Calculated properties

| Compound | Space group | Functional | Result |
|---|---|---|---|
| Ga3Ir4La2Zr | P-4m2, no. 115 | r2SCAN | shear modulus μ 36.8 GPa; Young modulus 101 GPa; Poisson coefficient 0.38; ρ 11.3 g/cm3; inverse volume compressibility 136 GPa; universal anisotropic index 0.60 |
| Cu5GaGe | Cmcm, no. 63 | r2SCAN | Ge quadrupolar coupling magnitude 24.6 MHz; highest nuclear quadrupole resonance frequency of germanium 4.05 MHz |